According to r2SCAN ΔSCF, a Hf atom (bonded to 6 O at 2.04 to 2.47 Å and 1 H at 2.05 Å; bonded to the added H; 2.9 Å into the monoclinic HfO2(001) from the electrode's outer plane) at interstitial H (1.8 Å into the monoclinic HfO2(001) from the electrode's outer plane) in a stack of Ti3AlC(001)/monoclinic HfO2(001)/Ti3AlC(001) (remark: atoms' shifts narrowly missed their lab check; one small model of the interface; the stack's own moments are left out; a final state screened by an electron from the metal, up to 1 eV under the poorly screened one; the oxide's binding energies are probably too high) has a Fermi-referenced Hf 4f binding energy of the solid minus the vacuum-referenced value for HfF4 gas of -8.57 eV.